Simulation summary

Compound & Space group & Case & Method & Remark & D(E) averaged from about 0.2 eV below to about 0.2 eV above E$_F$ [states/eV per atom] \\
\hline
ZrTiSe$_4$ & No. 10 & -2.4% isotropic strain within the (100) plane & GGA-PBEsol & doubtful & 0.204 \\